Simulation summary

Compound & System & Theory & Energy difference ΔE with respect to the unstrained lattice [meV atom⁻¹] & Direction-averaged in-plane stress σ$_{ip}$ (positive for tension) [GPa] \\
\hline
CdTe (cadmium telluride) & -1.5% biaxial strain in the (001) plane & GGA-PBE & 1.942 & -0.581 \\